DFT results

Formula  Symmetry  Case  Functional  Remark  Result
P42/nmc tetragonal Hf0.5Zr0.5O2, Dy on 12.5% of cation sites, compensating O vacancies on 3.12% of O sites  -  no applied stress, one SQS realization with cell contents Hf14Zr14Dy4O62  r2SCAN+rVV10  this method missed its lab check; the tetragonal cell is distorted, and is tetragonal only on average; nearer to cubic than to tetragonal  energy relative to the polar orthorhombic Pca2_1 phase -24.8 meV per formula unit
amorphous HfO2 between TiN(001) electrodes with 5.2 more O per nm²  -  Ti atom (bonded to 5 O at 1.87 to 2.16 Å and 1 N at 2.04 Å; 3.2 Å from the defect's centre; 2.0 Å into the amorphous HfO2 from the electrode's outer plane) at Al on N's site (0.7 Å outside the electrode's outer plane) in a stack  PBEsol ΔSCF on r2SCAN geometries  atoms' shifts narrowly missed their lab check; one small model of the interface; the stack has a lower, rebuilt form; includes a wider rearrangement of the stack; atoms move off their sites; a final state screened by an electron from the metal, up to 1 eV under the poorly screened one  ΔBE (Ti 2p, same atom, with defect minus without) 0.13 eV; ΔEB^initial(Ti 2p) vs. the same atom without the defect 0.31 eV; final-state relaxation contribution to the Ti 2p BE shift vs. the same atom with no defect -0.18 eV
single Ti atom on free-standing monolayer 1H-WS2 with one S of the top layer substituted by O  -  -  rev-vdW-DF2 on r2SCAN+rVV10 geometries  not checked against measurements; assumes that the spin changes freely  permeation barrier through the sheet from the upper side, relative to the adsorption site where the atom lands 3.29 eV; bottom-to-top penetration barrier (Eb) from the as-landed adsorbed state 2.34 eV
the aqueous cleavage of the Si-C bond of Si(OH)3-CH2SiH3 (a cluster model of SiC or SiCO) by F⁻  -  2 further explicit waters, etchant at 1 mol/L, associative path  DLPNO-CCSD(T)/CBS//B3LYP-D4 plus ωB97M-V/SMD solvation  this method missed its lab check  effective activation Gibbs energy at 25 °C (maximum rise above the lowest preceding minimum, reactants included) 115.1 kJ/mol; base-10 logarithm of the per-bond Eyring rate in s⁻¹ at 25 °C and an etchant concentration of 1 mol L⁻¹ -7.4
TiN(111), with a full layer of O in the places of the next N, and H on one O in three  -  reaction O-H* + AlMe2(OiPr) → O-AlMe(OiPr)* + CH4 (AlMe2(OiPr) = isopropoxodimethylaluminium), 0.93 nm² cell  RPBE//r2SCAN+rVV10  not checked against measurements  energy of the separated products relative to the separated reactants -1.78 eV
the reaction SiCH2CHCH2* → CH2CHCH2* + Si* on Ni-terminated δ-Ni2Si(100) (axes b < a < c)  -  -  harmonic transition-state theory on rev-vdW-DF2  this method missed its lab check on barriers; the surface itself rearranges  base-10 logarithm of the per-site reverse rate constant in s⁻¹ at 300 °C and unit coverages 5.4
the reaction Rh(C2H4)2(Cp)* → Rh(C2H4)(Cp)* + C2H4* on Rh(111) precovered with 5.7 NH per nm²  -  1.57 nm² cell  harmonic transition-state theory on r2SCAN+rVV10//rev-vdW-DF2  the same calculation in rev-vdW-DF2 missed its lab check on clean surfaces' barriers; the slab's lower magnetic state isn't used; may be too fast, as any rise to the separated fragments isn't counted  log10 of the rate constant of the forward reaction in s⁻¹ at 200 °C -2.5; log10 of the rate constant of the forward reaction in s⁻¹ at 300 °C 0.5; log10 of the rate constant of the forward reaction in s⁻¹ at 400 °C 2.7; log10 of the unblocked reaction probability per gas-surface encounter at 300 °C (no blocking by the layer) -8.3
reaction TaCp(CO)4* + H* → Ta(CO)4* + CpH* on Al-terminated Al3Ta(110)  -  -  optB88-vdW//rev-vdW-DF2  this method puts whole depositions too far uphill  reaction energy for separately adsorbed reactants and products -0.95 eV
bare α-Al2O3(0001)  -  ligand transfer O* + MoF6 → O-MoF5* + F*, which hands F to a top Al atom (originally bonded to 3 O), 1.37 nm² cell  ωB97M-V//r2SCAN+rVV10  not checked against measurements  ΔE_ads before reaction (negative if bound) -2.29 eV
reaction Ni(Me-amd)* → Ni* + Me-amd* on Al/Ni-terminated NiAl(110) precovered with 4.3 CN per nm²  -  0.94 nm² cell, Me-amd: N,N'-dimethylacetamidinate  optB88-vdW//rev-vdW-DF2  the same calculation in rev-vdW-DF2 missed its lab check on clean surfaces' barriers; the surface itself rearranges; the saddle has no imaginary mode on a rigid slab; the layer rearranges into a higher form than its reference, and a lower one may exist; the search may have missed a lower arrangement of the layer  reaction barrier measured from the adsorbed reactant 0.20 eV
a-InGaZnO4 at a low density of 5.53 g/cm³  -  In atom (bonded to 6 O; 3.09 Å from the defect) at interstitial H (charge -1; as a hydroxyl; nearest metals Zn at 2.6 Å, In at 2.8 Å, Ga at 2.9 Å, Ga at 2.9 Å and In at 3.1 Å)  DFT-r2SCAN  not checked against measurements; a learned potential made the glass; it may ionize in a larger cell; metals trap two of the electrons, and in HSE06 such forms are almost never as stable as charge +1; without the cell's charged background, about 0.2 eV higher per unit of positive charge; with the core hole its sign may differ  In 1s BE shift (initial state only) vs. mean In BE of the defect-free film -0.12 eV; In 1s BE shift (initial state only, same atom, defective minus pristine) 0.06 eV
gas-phase reaction [Au(iPr-fmd)]2 → 2 Au(iPr-fmd)  -  iPr-fmd: N,N'-diisopropylformamidinato  a collision-limit estimate on ωB97M-V//PBE0-D3(BJ)  not checked against measurements  log10 of the upper-bound first-order rate constant (s⁻¹) in the high-pressure limit at 200 °C -34.0; log10 of the upper-bound first-order rate constant (s⁻¹) in the high-pressure limit at 300 °C -24.2; log10 of the upper-bound first-order rate constant (s⁻¹) in the high-pressure limit at 400 °C -17.2
Ni1 Ta1 Te2  #53  r2SCAN-optimized geometry, lattice parameters a > b > c  LAK  without dispersion, so weakly bound layers or chains may lie too far apart  ρ₀λ product along a (constant mean free path approximation) 81.7 ×10⁻¹⁶ Ω m²; resistivity–mean free path product for transport along b, constant-λ approximation 113 ×10⁻¹⁶ Ω m²; (ρ₀λ)_c, constant mean free path 17.3 ×10⁻¹⁶ Ω m²; ratio λ/⟨σ⟩ of mean free path to direction-averaged conductivity (constant λ) 38.1 ×10⁻¹⁶ Ω m²
bare W(110) surface  -  bis(ethylcyclopentadienyl)ruthenium adsorbed on a full inhibitor layer of acetylacetone (enol) (bound by Hacac → C5H7O2* + ½ H2; 2.7 per nm²), less one molecule per cell,, cell footprint 1.48 nm², gas pressure set to 10 Pa  transition-state theory on optB88-vdW//r2SCAN+rVV10  not checked against measurements; with estimated vibrations  log10 of the equilibrium fractional coverage by the intact molecule at 250 °C, ignoring reactions -0.1
monoclinic hafnium dioxide  -  Si_Hf-O_i associate, O site (3 × Hf, 2.04–2.14 Å), q = -2  DFT-r2SCAN  -  O Bader charge (one atom, 4.4 Å from the defect center) -1.50 e; Hf Bader charge (one atom, 4.7 Å from the defect center) 2.65 e; Hf Bader charge (one atom, 4.9 Å from the defect center) 2.64 e; O Bader charge (one atom, 5.1 Å from the defect center) -1.53 e; O Bader charge (one atom, 5.5 Å from the defect center) -1.31 e
an O vacancy near the interface of Si4O5N2 on Si(001)  -  1.9 Å into the amorphous Si4O5N2 from interface 1, total charge 0, reaction: among the atoms of Si-Si + H2O, a step that breaks Si-Si and O-H and forms Si-H and Si-H  DFT-r2SCAN  one path at one site in one model; a more direct path may be much lower; not checked against measurements  apparent activation energy relative to the separated neutral site and gas-phase H2O 1.42 eV
amorphous 10:1:1 indium-gallium-zinc oxide  -  O atom (bonded to 3 In; to 3 In and 1 Ga without the defect; 2.30 Å from the defect) at interstitial H (charge -1; as a hydroxyl; nearest metals In at 2.6 Å, Ga at 2.7 Å, In at 2.7 Å, In at 2.7 Å and In at 2.8 Å)  DFT-r2SCAN  not checked against measurements; a learned potential made the glass; it may ionize in a larger cell; metals trap two of the electrons, and in HSE06 such forms are almost never as stable as charge +1; without the cell's charged background, about 0.2 eV higher per unit of positive charge; with the core hole its sign may differ  O 1s BE shift (initial state only) vs. mean O BE of the defect-free film -0.65 eV; O 1s BE shift (initial state only, same atom, defective minus pristine) -0.38 eV
2H-molybdenum(IV) sulfide  #194  point defect Gd_Mo, growth conditions chosen to minimise the dopant's formation energy, chemical potentials of -6.14 eV (Gd) and -2.97 eV (Mo) referenced to the elements  r2SCAN+rVV10 with HSE06 band edges  the guest's 4f shell is frozen; not checked against measurements  E_form at the VBM (q = 0) 4.28 eV; E_form at the VBM (q = -2) 5.35 eV; E_form at the VBM (q = -3) 6.76 eV
amorphous SiO2 with 4.1 OH per nm²  -  reaction O-H* + MoOCl4 → O-MoOCl3* + HCl at a full inhibitor layer of butylphosphonic acid (bound by BuPO3H2 + OH* → PC4H10O3* + H2O; 3.4 per nm²), 1.45 nm² cell, gas at 10 Pa  transition-state theory on optB88-vdW//r2SCAN+rVV10  not checked against measurements; from a constrained structure, not a true saddle; one patch of a glass that a learned potential made; the slab has a lower form; the true top may be higher; with estimated vibrations  log10 of the rate constant from the adsorbed state in s⁻¹ at 400 °C -9.6
amorphous 3:1:2 indium-gallium-zinc oxide  -  O atom (bonded to 3 In and 1 Zn; 3.83 Å from the defect) at interstitial H (charge +1; as a hydroxyl; nearest metals In at 2.6 Å, In at 2.6 Å, In at 2.7 Å, In at 3.1 Å and In at 3.3 Å)  DFT-r2SCAN  such values missed their lab check; a learned potential made the glass; the sign means little, as η is near 1  ¹⁷O C_Q 1.34 MHz; quadrupolar asymmetry parameter ηQ 0.94
Pca2_1 HfO2:(La,Al) with 3.12% La and 3.12% Al on the cation sublattice and 1.56% charge-compensating V_O on the O sublattice  -  no applied stress, one SQS realization with cell contents Hf30LaAlO63  DFT-r2SCAN  -  tr(ε^S)/3 (static, relative) 22.0; κ along the long axis a (static, fixed strain) 20.1; b-axis static k value at fixed strain 22.7; static dielectric constant along the polar c axis at fixed strain 23.1
H-substituted InGaZnO4 (R3m, 6.25% of the O sublattice, 3.1×10²¹ cm⁻³)  -  crystal with Ga and Zn in separate layers, periodic array of neutral dopants, site beside 1 Ga and 3 Zn, at the undoped r2SCAN lattice, no spin-orbit coupling  TASK on r2SCAN geometries  not checked against measurements  electron Fermi energy (EF − Ec) from the unperturbed host band structure at the same carrier concentration 1.899 eV; Fermi-level DOS of the undoped crystal in the rigid-band approximation (RBA) at the same electron density n 3.3e+21 per eV per cm³
AlMe2Cl adsorbed on Si(100)-(2×1), with one Br on each dimer atom  -  coverage 0.85 per nm², reacted: split into AlCH3ClBr (with Br from the surface, unbound) and CH3 (on Si), 1 Al-C bond opened  r2SCAN+rVV10  not checked against measurements; counts from the monomer, though the vapour can be largely dimers; other products may be lower  reactive adsorption energy from the gas (negative if exothermic) -1.33 eV
4H-carborundum  -  O_C-Va_C associate, lowest-energy structure taken separately for each charge  DD-r2SCAN  not checked against measurements  lowest principal value of the force dipole tensor at defect charge q = +2, Fermi level at the top of the valence band (positive when it dilates the crystal) -16.6 eV; intermediate principal value of the elastic dipole tensor (positive = expansive) for charge state +2, Fermi level at the VBM -7.1 eV; maximum eigenvalue of the elastic dipole tensor Pij for q = +2 and EF = E_VBM (positive = expansive) 16.2 eV